Calculated properties

Cr3Ga on Si(001) by r²SCAN => areal energy density of the interface 1.30 J m⁻²
LaIr5/6H-SiC(000-1) Schottky junction by r²SCAN => areal energy density of the interface -0.42 J m⁻²
HfMo2 on Ge(001) by r²SCAN => areal energy density of the interface 0.44 J m⁻²
Pt2Si/Si(001) Schottky junction, with interfacial Ga by r²SCAN => areal energy density of the interface 0.60 J m⁻²